Formula & Space group & Functional & Volume [Å³ per atom] \\
\hline
La$_3$AgZn$_3$ & #44 & r2SCAN meta-GGA & 25.4 \\
KZn2Ge2 & I4/mmm & r2SCAN meta-GGA & 20.4 \\
Ra$_3$SrSn$_2$O$_6$ & #164 & r2SCAN meta-GGA & 21.1 \\
Zr$_5$CuSn$_3$ & #193 & r2SCAN meta-GGA & 21.1 \\